| Formula | Space group | System | Functional | Remark | Result |
|---|---|---|---|---|---|
| AuAsTe$_4$ | C2/m | -0.75% uniaxial strain along [100] | HSE06 hybrid DFT | - | computed band gap 0.00 eV |
| TiRuCN | P$\bar{3}$m1 | - | r2SCAN meta-GGA | - | average volume per atom 10.1 Å³/atom |
| Ag1 Li1 Mg1 Se3 Si1 Te1 | P1, triclinic | - | DFT (PBEsol) | - | VRH shear modulus G 14.15 GPa; polycrystalline Young's modulus (Hill) 38.12 GPa; ν$_{VRH}$ 0.347; longitudinal sound velocity v$_l$ (polycrystalline) 3.712 km/s; transverse elastic wave velocity in the polycrystal 1.795 km/s |
| Ta$_5$Pt$_2$ | I4/mmm | - | SOGGA | without LO-TO splitting | highest-frequency Γ mode without LO–TO splitting 179 cm-1 |
| rubidium bisulfide (RbHS) | I4/m | - | HSE06 hybrid DFT | - | computed band gap 4.37 eV |
| BaZnIn$_3$ | I4mm | - | MS1 | - | ΔH$_f$ -0.44 eV/atom |
| PtPd$_2$ | P$\bar{3}$m1 | - | SevenNet-0 (machine-learned potential) | without LO-TO splitting | highest-frequency Γ mode without LO–TO splitting 152 cm-1 |
| KAgC$_2$ | P4/mmm | -2.25% biaxial strain in the (110) plane, other dimensions held | rMS-RPBEl | - | energy relative to the unstrained structure 13.40 meV atom⁻¹; average in-plane stress (tensile positive) -3.757 GPa |
| LuScAu2O6 | P2/m | - | SevenNet-0 (machine-learned potential) | - | softest optical mode frequency at q = 0 (negative if unstable) 58.58 cm-1 |
| ordered GeZr$_{0.5}$Ti$_{0.5}$O$_4$ | Cmm2 | - | HSE06 hybrid DFT | - | density 5.487 g cm⁻³; mean NN distance 1.911 Å; lattice parameter a 6.382 Å; unit cell dimension b 6.494 Å; lattice parameter c 6.023 Å; mean bond length between the Ge site and its 6 nearest neighbours 1.907 Å |
| ZrNbMo$_4$ | P$\bar{3}$m1 | - | OFR2 | - | average volume per atom 16.6 Å³/atom |
| Sc$_2$Ni$_2$Si | Immm | -1.5% biaxial strain in the (001) plane | HSE06 hybrid DFT | - | computed band gap 0.00 eV |